Computed values

r²SCAN gives Ag6Si (space group P4/mmm) a V/N of 17.7 Å³ per atom. GGA-PBEsol gives rhombohedral Al4 As1 Bi6 In3 (space group R3m) (-0.8% uniaxial strain along [0001]) a ΔE vs. the undeformed cell of 0.402 meV atom⁻¹ and a uniaxial stress (+ tensile, − compressive) of -0.487 GPa. SevenNet-l3i5 (machine-learned potential) gives tetragonal Au6 Nb1 Zn1 (space group P4/mmm) an elastic stiffness constant C11 of 116.3 GPa, an elastic stiffness constant C12 of 128.1 GPa, an elastic stiffness constant C13 of 122.4 GPa, an elastic stiffness constant C33 of 206.5 GPa and an elastic stiffness constant C44 of 22.86 GPa. r²SCAN predicts that trigonal C1 Cu1 S2 Ta2 (space group P3m1) has a bulk modulus K of 170 GPa. rev-vdW-DF2 gives rhombohedral Cl3 Ge1 (space group R-3) (at 3 GPa) a V/N of 24.8 Å³ per atom. optB88-vdW predicts that orthorhombic ordered Sn2.5Si1.5Pb (space group Imm2) has a DOS within ~0.2 eV of E_F of 0.163 states/eV per atom. r²SCAN gives cubic Sn1 W3 (space group Pm-3n) a bulk modulus K of 261 GPa. r²SCAN predicts that tetragonal Au1 Pd1 Sc1 (space group P4/mmm) has a mass density of 10.94 g cm⁻³, a mean NN distance of 2.846 Å, a lattice parameter a of 3.471 Å, a c of 8.779 Å and a ⟨d_NN⟩ (Pd site, 10-fold coordination) of 2.868 Å.